Calculated properties

* WIn₂OF₅ (I4mm, #107), under 12 GPa pressure: LDA near-Fermi-level density of states (DOS, window half-width ≈ 0.2 eV) 0.567 states/eV per atom
* LiLuRhSb (F4̄3m, #216), constrained to the LiScRhSb lattice: LDA electron effective mass m* 0.37 m_e